formula & system & method & remark & adsorption energy with surface reaction, referenced to the gas-phase molecule (exothermic negative) [eV] \\
\hline
butanal adsorbed on Si(100)-(2×1), with one OH and one H on each dimer, and every OH on the same side of the row & coverage 0.85 per nm², reacted: its O on 1 Si, 1 of its C on 1 Si, inserted into a surface bond, and in the surface 1 Si-Si bond opened & ωB97M-V//r²SCAN+rVV10 & not checked against measurements; other products may be lower & -1.99 \\